crystal	space group	system	method	remark	conduction-band effective mass [m_0]
Cu2InGaO4	P-3m1, trigonal	(10-10) biaxial strain, ε = +1%	DFT-PBE	doubtful: the gap is so narrow that the bands may be inverted	0.43